Calculated properties

BaK2O7Ta2 (I4/mmm, #139), at 16 GPa
functional: HSE
calculated band gap: 3.7 eV

ordered Hg0.75Zn0.25Se0.25Te0.75 (Pmm2, #25), (001) in-plane biaxial strain of +2.4%
functional: GGA-PBEsol
volume: 32 Å³/atom

ordered Sr0.75Ca0.25Br2 (I4/mmm, #139)
functional: GGA-PBEsol
elastic constant C33: 67.00 GPa
elastic constant C44: 5.42 GPa
Poisson's ratio (Hill average): 0.355
longitudinal speed of sound in a polycrystal: 3.358 km/s
transverse speed of sound in a polycrystal: 1.590 km/s
elastic Debye temperature: 168.4 K

Ba2ORbSb (P4/mmm, #123)
functional: ωB97X
calculated smallest direct gap: 4.582 eV